First-principles data

amorphous indium gallium zinc oxide with an atomic ratio of In:Ga:Zn = 10:1:1, In atom (neighbours O at 2.07, 2.09, 2.21 and 2.37 Å; H at 1.78 Å; nearest metal Zn at 3.15 Å; 1.78 Å from the defect) at an O vacancy holding two H (charge 0; as two H on metals; the missing O was bonded to 3 In and 1 Zn; nearest metals In at 2.1 Å, In at 2.2 Å, Zn at 2.3 Å, In at 3.1 Å and In at 3.2 Å)
functional: r²SCAN
remark: not checked against measurements; a learned potential made the glass; with the core hole its sign may differ
In 1s BE shift (initial state only) vs. mean In BE of the defect-free film: 0.01 eV
In 1s BE shift (initial state only, same atom, defective minus pristine): -0.04 eV

low-density amorphous structure of InGaZnO4 at 5.24 grams per cubic centimetre, In atom (bonded to 5 O; 3.73 Å from the defect) at an O vacancy holding one H (charge +1; as H on metal; the missing O was bonded to 2 Ga and 1 Zn; nearest metals Ga at 1.7 Å, Ga at 1.8 Å, Zn at 3.4 Å, Ga at 3.9 Å and In at 3.9 Å)
functional: r²SCAN
remark: not checked against measurements; a learned potential made the glass; without the cell's charged background, about 0.2 eV higher per unit of positive charge; with the core hole its sign may differ
In 1s BE shift (initial state only) vs. mean In BE of the defect-free film: -0.30 eV
In 1s BE shift (initial state only, same atom, defective minus pristine): 0.05 eV

amorphous In-Zn oxide (In:Zn = 1:5), In atom (bonded to 5 O; 3.38 Å from the defect) at interstitial H (charge -1; as a hydroxyl; nearest metals Zn at 2.4 Å, Zn at 2.4 Å, Zn at 2.6 Å, Zn at 2.8 Å and Zn at 2.9 Å)
functional: r²SCAN
remark: not checked against measurements; a learned potential made the glass; it may ionize in a larger cell; metals trap two of the electrons, and in HSE06 such forms are almost never as stable as charge +1; includes a lasting rearrangement of the glass; without the cell's charged background, about 0.2 eV higher per unit of positive charge; with the core hole its sign may differ
In 1s BE shift (initial state only) vs. mean In BE of the defect-free film: 0.19 eV
In 1s BE shift (initial state only, same atom, defective minus pristine): 0.01 eV

amorphous In-Ga-Zn oxide (In:Ga:Zn = 4:1:1), In atom (bonded to 5 O; 2.47 Å from the defect) at interstitial H (charge +1; as a hydroxyl; nearest metals Zn at 2.4 Å, In at 2.5 Å, In at 2.6 Å, In at 2.7 Å and In at 2.7 Å)
functional: r²SCAN
remark: not checked against measurements; a learned potential made the glass; without the cell's charged background, about 0.2 eV higher per unit of positive charge; with the core hole its sign may differ
In 1s BE shift (initial state only) vs. mean In BE of the defect-free film: 0.77 eV
In 1s BE shift (initial state only, same atom, defective minus pristine): 0.14 eV